At the r2SCAN+rVV10 level, LaAgTe₂ (P2₁/c) shows a bulk modulus of 47 GPa.